At the HSE06 level, Be on Ga's site next to Mg on Ga's site in wurtzite GaN (P63mc) (charge -1, spin 1/2, about C1 symmetry, nucleus: Ga with 4 N at 1.94 to 1.96 Å, 3.43 Å from the atom with the most spin) shows a nuclear quadrupole coupling constant (NQCC) of gallium-69 of -8.82 MHz, an electric field gradient asymmetry parameter of 0.52, a Voronoi spin population of the atom of -0.003 electrons, an integrated s spin density inside the atomic PAW sphere of -0.001 electrons, a PAW-sphere p spin population of the atom of -0.002 electrons and an integrated d spin density inside the atomic PAW sphere of 0.001 electrons.